Fe8TaZr3 in R3m by DFT-r2SCAN => Zr 4d projected DOS at the Fermi level (states/eV per Zr atom) 0.55, Ta 5d projected DOS at the Fermi level (states/eV per Ta atom) 0.84, Fe 3d projected DOS at the Fermi level (states/eV per Fe atom) 0.45
PdAgSe3 in C2/m by DFT-r2SCAN => Ag 4d projected DOS at the Fermi level (states/eV per Ag atom) 0.053, Pd 4d projected DOS at the Fermi level (states/eV per Pd atom) 0.47, Se 4p projected DOS at the Fermi level (states/eV per Se atom) 0.34
Cu4PdSr in F-43m by DFT-r2SCAN => Sr 4d projected DOS at the Fermi level (states/eV per Sr atom) 0.28, Pd 4d projected DOS at the Fermi level (states/eV per Pd atom) 0.14, Cu 3d projected DOS at the Fermi level (states/eV per Cu atom) 0.055
Al3PdMg2 in R-3m by DFT-r2SCAN => Pd 4d projected DOS at the Fermi level (states/eV per Pd atom) 0.16, Al 3p projected DOS at the Fermi level (states/eV per Al atom) 0.37
Ir3RuCa2Ba6O18 in Cm by DFT-r2SCAN => Ba 5d projected DOS at the Fermi level (states/eV per Ba atom) 0.045, Ca 3d projected DOS at the Fermi level (states/eV per Ca atom) 0.019, Ru 4d projected DOS at the Fermi level (states/eV per Ru atom) 0.091, Ir 5d projected DOS at the Fermi level (states/eV per Ir atom) 1.03, O 2p projected DOS at the Fermi level (states/eV per O atom) 0.17
MnZn2AgS4 in I-42m by DFT-r2SCAN => Ag 4d projected DOS at the Fermi level (states/eV per Ag atom) 0.29, Zn 3d projected DOS at the Fermi level (states/eV per Zn atom) 0.019, Mn 3d projected DOS at the Fermi level (states/eV per Mn atom) 0.55, S 3p projected DOS at the Fermi level (states/eV per S atom) 0.47
ErNi4B in P6/mmm by DFT-r2SCAN => Er 5d projected DOS at the Fermi level (states/eV per Er atom) 0.27, Ni 3d projected DOS at the Fermi level (states/eV per Ni atom) 0.35, B 2p projected DOS at the Fermi level (states/eV per B atom) 0.23
La8As4PS3 in R-3m by r2SCAN+rVV10 => La 5d projected DOS at the Fermi level (states/eV per La atom) 0.51, La 4f projected DOS at the Fermi level (states/eV per La atom) 0.083, As 4s projected DOS at the Fermi level (states/eV per As atom) 0.001, As 4p projected DOS at the Fermi level (states/eV per As atom) 0.078, P 3p projected DOS at the Fermi level (states/eV per P atom) 0.078, S 3p projected DOS at the Fermi level (states/eV per S atom) 0.047
Ni2EuSiP in I4mm by DFT-r2SCAN => Eu 5d projected DOS at the Fermi level (states/eV per Eu atom) 0.42, Eu 4f projected DOS at the Fermi level (states/eV per Eu atom) 1.21, Ni 3d projected DOS at the Fermi level (states/eV per Ni atom) 0.59, Si 3p projected DOS at the Fermi level (states/eV per Si atom) 0.29, P 3p projected DOS at the Fermi level (states/eV per P atom) 0.21
Mn5Mo2SiB2 in P4/mbm by DFT-r2SCAN => Mo 4d projected DOS at the Fermi level (states/eV per Mo atom) 0.91, Mn 3d projected DOS at the Fermi level (states/eV per Mn atom) 0.78, Si 3p projected DOS at the Fermi level (states/eV per Si atom) 0.19, B 2p projected DOS at the Fermi level (states/eV per B atom) 0.14
RuPuSb in P-62m by DFT-r2SCAN => Pu 6d projected DOS at the Fermi level (states/eV per Pu atom) 0.19, Pu 5f projected DOS at the Fermi level (states/eV per Pu atom) 1.66, Ru 4d projected DOS at the Fermi level (states/eV per Ru atom) 0.41, Sb 5s projected DOS at the Fermi level (states/eV per Sb atom) 0.007, Sb 5p projected DOS at the Fermi level (states/eV per Sb atom) 0.15
Al4Ag8Sc in I4/mmm by DFT-r2SCAN => Sc 3d projected DOS at the Fermi level (states/eV per Sc atom) 1.44, Ag 4d projected DOS at the Fermi level (states/eV per Ag atom) 0.055, Al 3p projected DOS at the Fermi level (states/eV per Al atom) 0.35